Formula; System; Method; Remark; Result
gas-phase reaction Si(NEt2)4 + NH3 → Si(NH2)(NEt2)3 + HNEt2; -; PBE0-D3(BJ); "not checked against measurements; the barrier from the reactants' complex may be much higher"; "apparent enthalpy barrier of the single step at 298 K, relative to infinitely separated reactants 171.4 kJ mol⁻¹; entropy of the transition state relative to the separated reactants at 298 K and 1 bar, single step -167 J/(mol K)"
the gas-phase reaction WCl5 + SiH(OSiH3)3 → W(Si(OSiH3)3)Cl4 + HCl; "second reactant: a molecular model of a hydride; surface modeled: silica"; ωB97M-V//ωB97X-D3(BJ); "not checked against measurements; another of the model's groups binds in the highest saddle, which may lie too low; strong spin-orbit coupling is left out"; activation enthalpy at 298 K relative to the separated reactants on the doublet surface 88.9 kJ mol⁻¹
gas-phase reaction Ru(CH2CHCH2)2(cod) → RuH(CH2CHCH2)(cod) + CH2CCH2; cod: 1,5-cyclooctadiene; rev-vdW-DF2//ωB97M-V; "the same calculation in ωB97M-V missed its lab check on main-group barriers; the saddle lies below the separated products; a bond opens before this saddle, over an unknown barrier"; transition-state enthalpy relative to reactants at 298 K, one step 128.0 kJ mol⁻¹
metathesis reaction SiH₂Cl₂ + Al(CH₃)₃ → SiHCl₂CH₃ + AlH(CH₃)₂ in the gas phase; -; PW6B95-D3(BJ)//ωB97X-D3(BJ); not checked against measurements; H(TS) − H(separated reactants) at 298 K on the singlet (S = 0) surface 52.7 kJ mol⁻¹
the gas-phase protolysis AlCl3 + HI → AlCl2I + HCl; -; PW6B95-D3(BJ)//ωB97X-D3(BJ); "the same calculation in ωB97M-V missed its lab check on activation energies; the saddle lies below the separated products"; H(TS) − H(separated reactants) at 298 K on the singlet (S = 0) surface -8.4 kJ mol⁻¹
gas-phase reaction TiCp2Cl2 + H2 → TiCp2HCl + HCl; -; ωB97M-V//PBE0-D3(BJ); not checked against measurements; "apparent enthalpy barrier of the single step at 298 K, relative to infinitely separated reactants 135.5 kJ mol⁻¹; one-step free-energy barrier at T = 298 K and p = 1 bar, measured from the isolated reactants 171 kJ mol⁻¹; one-step free-energy barrier at T = 500 K and p = 1 bar, measured from the isolated reactants 196 kJ mol⁻¹; one-step free-energy barrier at T = 700 K and p = 1 bar, measured from the isolated reactants 222 kJ mol⁻¹"
gas-phase reaction Al(CH3CH(CH3)O)Cl2 → Al(CH3)Cl2 + CH3CHO; -; r2SCAN-D4//PBE0-D3(BJ); "the same calculation in ωB97M-V missed its lab check on main-group barriers; the saddle lies below the separated products"; transition-state enthalpy relative to reactants at 298 K, one step 122.3 kJ mol⁻¹
gas-phase reaction Si(vinyl)(NMe2)3 → SiH(NMe2)3 + C2H2; -; r2SCAN-D4//PBE0-D3(BJ); not checked against measurements; HTS − H_reactants at 298 K, single step 347.1 kJ mol⁻¹
gas-phase reaction SiI3OC(CH3)(CHC(CH3)(O)) → CH3C(O)CHCCH2 + SiI3OH; -; rev-vdW-DF2//PBE0-D3(BJ); the same calculation in ωB97M-V missed its lab check on main-group barriers; transition-state enthalpy relative to reactants at 298 K, one step 274.6 kJ mol⁻¹
the gas-phase reaction Hf(CH3)2Cp2 + Si(OH)2(OSiH3)2 → Hf(OSi(OH)(OSiH3)2)(CH3)Cp2 + CH4; "second reactant: a molecular model of a geminal silanol; surface modeled: silica"; PW6B95-D3(BJ)//ωB97X-D3(BJ); not checked against measurements; H(TS) − H(separated reactants) at 298 K on the singlet (S = 0) surface -6.4 kJ mol⁻¹
gas-phase reaction SiMe2(OMe)2 + H2O → SiMe2(OH)(OMe) + MeOH; -; CCSD(T)//PBE0-D3(BJ); "not checked against measurements; the barrier from the reactants' complex may be much higher"; apparent enthalpy barrier of the single step at 298 K, relative to infinitely separated reactants 109.0 kJ mol⁻¹
gas-phase reaction BiPh3 + HF → BiPh2F + C6H6; -; r2SCAN-D4//PBE0-D3(BJ); "not checked against measurements; the barrier from the reactants' complex may be much higher"; apparent enthalpy barrier of the single step at 298 K, relative to infinitely separated reactants 47.1 kJ mol⁻¹
gas-phase reaction Hf(NEt2)4 + HF → HfF(NEt2)3 + HNEt2; -; ωB97M(2)//PBE0-D3(BJ); "not checked against measurements; the reactants first form a complex; the barrier from the reactants' complex may be much higher"; apparent enthalpy barrier of the single step at 298 K, relative to infinitely separated reactants -39.3 kJ mol⁻¹
gas-phase oxidative addition Ru(cymene) + NH3 → RuH(cymene)(NH2); cymene: p-cymene; PW6B95-D3(BJ)//ωB97X-D3(BJ) (ωB97X-V for some structures); the same calculation in ωB97M-V missed its lab check on activation energies; activation enthalpy at 298 K relative to the separated reactants on the triplet surface 10.9 kJ mol⁻¹
gas-phase reaction RhI3 + NH3 → RhI2(NH2) + HI; -; CCSD(T)//PBE0-D3(BJ); "not checked against measurements; the saddle lies below the separated products; the barrier from the reactants' complex may be much higher"; apparent enthalpy barrier of the single step at 298 K, relative to infinitely separated reactants 58.2 kJ mol⁻¹
gas-phase reaction SiH3(OiPr) → SiH3(OH) + propene; -; PBE0-D3(BJ); not checked against measurements; "HTS − H_reactants at 298 K, single step 241.4 kJ mol⁻¹; entropy change from reactants to transition state at 298 K and 1 bar, one step 5 J/(mol K)"